GaN (gallium nitride), substitutional copper impurity at the gallium site, charge 0, spin 1, about Cs symmetry, nucleus: Cu with 4 N at 1.96 to 1.99 Å, part of the defect and with the most spin; r²SCAN on HSE06 geometries (remark: transition-metal guests' couplings missed their lab check; the orbital term is left out, and may be large); axial hyperfine parameter b of copper-63 (A∥ = a_iso + 2b) 39.7 MHz